Q: What does DFT-PBE give for an antimony dopant on a germanium site (site 3 of 3) in SnSi5Ge6 in P31m (on 1 of 18 sublattice sites)?
A: The theoretical gap between filled and empty levels is 0.000 eV.

Task: estimate the revPBE result for the CdZnSe2 (11-20) surface in R3m (film 4.1 angstroms in thickness) (remark: doubtful: it includes the strain energy of another functional's geometry).
Answer: surface energy 0.17 J/m2

Task: estimate the PET-OMAD-S (machine-learned potential) result for the AuCuAl4 (100) surface in I422 (film 6.2 angstroms in thickness).
Answer: surface energy 1.18 J/m2

Task: estimate the DFT (LDA) result for the ZrCoNiSi2 (100) surface in I-4m2 (film 3.7 angstroms in thickness) (remark: doubtful: it includes the strain energy of another functional's geometry).
Answer: surface energy 2.56 J/m2

Experimentally, the (111) surface of Mo (Im-3m) has a work function of 4.3 eV (single crystal, (111) face, thermionic emission).
Task: estimate the DFT-PBE result for the body-centered cubic Mo (111) surface (film 5.4 angstroms in thickness).
Answer: work function 4.00 eV

Experiment gives undoped PbS (Fm-3m) a band gap of 0.41 eV (bulk).
Task: estimate the DFT-r2SCAN result for the neutral sulfur self-interstitial in galena (PbS) (supercell of 32 atoms).
Answer: theoretical widest gap near the Fermi level 0.445 eV and theoretical gap between filled and empty levels 0.445 eV

Measurements on Os (P63/mmc) find a work function of 5.93 eV (Richardson value, thermionic emission).
Q: What does DFT-PBE give for the hexagonal close-packed Os (10-11) surface (film 12.5 angstroms in thickness)?
A: The work function is 5.24 eV.

Task: estimate the DFT (LDA) result for the (001) surface of Ni3Sn4 in C2/m (9.9 Å film).
Answer: work function 4.57 eV

Task: estimate the DFT-r2SCAN result for GaAlNP in P222_1.
Answer: bulk modulus 126 GPa

Q: What does DFT-PBEsol give for V2TaNbO8 in C222?
A: The volume is 12.0 Å³/atom.

Q: What does DFT-r2SCAN give for the L10 AuCu (110) surface (film 16.0 angstroms in thickness)?
A: The density of states within about 0.2 eV of the Fermi level is 0.296 states/eV per atom.

Q: What does DFT-PBEsol give for MgTa2O6 in Amm2?
A: The density is 5.198 g/cm³, the mean distance to the nearest neighbour is 1.874 Å, the lattice constant a is 5.492 Å, the lattice constant b is 5.513 Å and the lattice constant c is 10.18 Å.

When SiO2 (phase not stated) is measured, the band gap is 9.0 eV (300 K).
Task: estimate the WC result for high quartz (SiO2).
Answer: theoretical band gap 5.79 eV

Q: What does DFT-PBE give for a neutral Co-on-Pt antisite in PtCoO2 in R-3m (28-atom cell, from the pure elements) (remark: doubtful: it includes the strain energy of another functional's geometry)?
A: The defect formation energy is -0.04 eV.

Q: What does DFT-PBEsol give for a sheet of NbWTe4 (remark: doubtful)?
A: The density of states within about 0.4 eV of the Fermi level is 0.570 states/eV per atom.

Task: estimate the PBEsol+D3(BJ) result for a neutral arsenic-site vacancy in Ga2NAs in P-4m2 (32-atom host supercell, chemical potentials taken from the elemental phases) (remark: doubtful: it includes the strain energy of another functional's geometry).
Answer: defect formation energy -0.19 eV

Task: estimate the DFT-PBE result for RuPtGeSi in P2_1.
Answer: volume 14.4 Å³/atom

Task: estimate the DFT-PBEsol result for the (001) surface of β-FeB in Pnma (4.0 Å film).
Answer: mean distance to the nearest neighbour 1.867 Å, distance between the film's outermost nuclei 2.860 Å and shortest distance between two atoms 1.678 Å

Q: What does PW91 give for AgAuSSe in R3m (remark: doubtful: it includes the strain energy of another functional's geometry)?
A: The energy of formation is 0.14 eV/atom.

Task: estimate the DFT-r2SCAN result for the (110) surface of Li2AgGe in Fm-3m (4.4 Å film).
Answer: work function 3.22 eV

Task: estimate the DFT-PBEsol result for LiMg4B3N6 in Im-3m.
Answer: hole mass (harmonic mean over directions) 1.158 m_e, shear modulus (Hill average) 53.64 GPa, Young's modulus (Hill average) 138.0 GPa, elastic constant C11 235.4 GPa, elastic constant C12 43.70 GPa and elastic constant C44 35.61 GPa

Task: estimate the HSE06@PBE result for a (111) film of Na2S (about 11 Å thick, with K for the outermost Na).
Answer: theoretical band gap 2.23 eV

Task: estimate the DFT-PBEsol result for the (101) surface of tetragonal BaFe2As2 in I4/mmm (11.2 Å film) (remark: doubtful).
Answer: mean distance to the nearest neighbour 2.470 Å, distance between the film's outermost nuclei 10.10 Å and shortest distance between two atoms 2.232 Å

Q: What does DFT-HSE06 give for ScGa3Al2N6 in Cm?
A: The theoretical widest gap near the Fermi level is 4.044 eV and the theoretical gap between filled and empty levels is 4.044 eV.